DFT results

BEEF-vdW predicts that Zr₃O (space group R3̄c) (remark: without LO-TO splitting) has a top zone-centre optical mode of 424 cm^-1.